Simulation summary

| Formula | Symmetry | Method | Remark | Formation energy referenced to the I4/mmm phases of ScRu2As2 and ScIr2As2 [meV/atom] |
|---|---|---|---|---|
| orthorhombic Sc2IrRu3As4 | C222, orthorhombic | DFT (PBEsol) | doubtful: the cell and its end members may not have kept one structure | -12.69 |